r²SCAN gives rhombohedral aluminium carbide (space group R-3m) a minimum optical phonon frequency ω_min at the Γ point (imaginary modes negative) of 179.5 cm^-1. HSE predicts that Cr3Si (space group Pm-3n) has a minimum optical phonon frequency ω_min at the Γ point (imaginary modes negative) of 222.9 cm^-1. r²SCAN gives Cs4TlCl5 (space group I4) a minimum optical phonon frequency ω_min at the Γ point (imaginary modes negative) of 32.34 cm^-1, a relative permittivity εr (electronic contribution, averaged over directions) of 2.559, a static refractive index n(0) averaged over directions of 1.600 and a signed birefringence (nε − nω) of -0.001. MACE-MPA-0 (machine-learned potential) gives Ca4AsSbO (space group I4mm) (+1.6% biaxial strain in the (100) plane, other dimensions held) a minimum optical phonon frequency ω_min at the Γ point (imaginary modes negative) of 75.52 cm^-1. HSE gives Mg2GeO4 (space group I-42m) a minimum optical phonon frequency ω_min at the Γ point (imaginary modes negative) of 228.5 cm^-1. HSE predicts that VRh (space group Cmmm) (+1.5% biaxial strain in the (100) plane) has a minimum optical phonon frequency ω_min at the Γ point (imaginary modes negative) of 147.7 cm^-1. GGA-PBEsol gives CrAl4 (space group Im-3m) a minimum optical phonon frequency ω_min at the Γ point (imaginary modes negative) of -44.14 cm^-1. r²SCAN gives Pb5Te3SSe (space group Cm) a minimum optical phonon frequency ω_min at the Γ point (imaginary modes negative) of 24.50 cm^-1. HSE06+D3(BJ) gives InGaS3 (space group Cmc2_1) (ε_[100] = -3%, uniaxial) a minimum optical phonon frequency ω_min at the Γ point (imaginary modes negative) of 43.35 cm^-1. r²SCAN predicts that Sr2BaPbTe4 (space group P2/m) has a minimum optical phonon frequency ω_min at the Γ point (imaginary modes negative) of 29.53 cm^-1, a relative permittivity εr (electronic contribution, averaged over directions) of 6.859 and a static refractive index n(0) averaged over directions of 2.619. r²SCAN gives Mg2CdZn3S6 (space group P3m1) a minimum optical phonon frequency ω_min at the Γ point (imaginary modes negative) of 31.56 cm^-1, a relative permittivity εr (electronic contribution, averaged over directions) of 4.802, a static refractive index n(0) averaged over directions of 2.191 and a signed birefringence (nε − nω) of 0.002. MACE-MPA-0 (machine-learned potential) gives AgBi3S6 (space group P-1) a minimum optical phonon frequency ω_min at the Γ point (imaginary modes negative) of 28.34 cm^-1. r²SCAN predicts that Nb5Mo (space group Cmmm) (ε_[010] = -1.2%, uniaxial) has a minimum optical phonon frequency ω_min at the Γ point (imaginary modes negative) of 123.2 cm^-1. PET-MAD-S 1.6 (machine-learned potential) predicts that La2PbSnO6 (space group R-3) has a minimum optical phonon frequency ω_min at the Γ point (imaginary modes negative) of 71.86 cm^-1. r²SCAN gives LuCuSSe (space group P3m1) a minimum optical phonon frequency ω_min at the Γ point (imaginary modes negative) of 73.87 cm^-1, a direction-averaged lattice contribution to the thermal conductivity at room temperature of 4.290 W/mK, a 300 K lattice thermal conductivity (LTC) transverse to the c axis of 4.810 W/mK, a c-axis phonon thermal conductivity κph at room temperature of 3.249 W/mK and a mean κ_lat of the monoisotopic crystal at room temperature of 4.306 W/mK. PET-OMat-S (machine-learned potential) predicts that In3Ga2Sb5 (space group R3m) has a minimum optical phonon frequency ω_min at the Γ point (imaginary modes negative) of 23.89 cm^-1, a direction-averaged lattice contribution to the thermal conductivity at room temperature of 7.556 W/mK, a 300 K lattice thermal conductivity (LTC) transverse to the c axis of 7.952 W/mK and a mean κ_lat of the monoisotopic crystal at room temperature of 7.602 W/mK. HSE predicts that TaRu3 (space group P6_3/mmc) has a minimum optical phonon frequency ω_min at the Γ point (imaginary modes negative) of 66.98 cm^-1. MACE-MPA-0 (machine-learned potential) gives YZnSn2 (space group P4/nmm) (-1% (001) biaxial strain) a minimum optical phonon frequency ω_min at the Γ point (imaginary modes negative) of 49.94 cm^-1. GGA-PBEsol gives TiPdPtAu (space group I-4m2) a minimum optical phonon frequency ω_min at the Γ point (imaginary modes negative) of 128.7 cm^-1, an ab-plane electron-phonon resistivity at room temperature of 12.61 micro-ohm cm, a ρph(300 K) along c of 6.893 micro-ohm cm, an e-ph coupling constant of 0.147 and a conduction-electron mean free path at room temperature of 15.58 nm. rVV10 predicts that Mo3S4Se2 (space group P3m1) has a minimum optical phonon frequency ω_min at the Γ point (imaginary modes negative) of 22.27 cm^-1. r²SCAN predicts that MgHf3N4 (space group Pm-3m) has a minimum optical phonon frequency ω_min at the Γ point (imaginary modes negative) of 140.2 cm^-1. GGA-PBEsol predicts that Ti4AgAl3 (space group I4/mmm) has a minimum optical phonon frequency ω_min at the Γ point (imaginary modes negative) of 123.0 cm^-1, an ab-plane electron-phonon resistivity at room temperature of 19.66 micro-ohm cm, a ρph(300 K) along c of 96.58 micro-ohm cm, an e-ph coupling constant of 0.335 and a conduction-electron mean free path at room temperature of 5.350 nm. GGA-PBEsol gives GePb2Te3 (space group P-3m1) a minimum optical phonon frequency ω_min at the Γ point (imaginary modes negative) of 27.07 cm^-1. MEAM (force field) gives C15 TiCo2 (space group Fd-3m) (+1% biaxial strain in the (110) plane) a minimum optical phonon frequency ω_min at the Γ point (imaginary modes negative) of 90.88 cm^-1.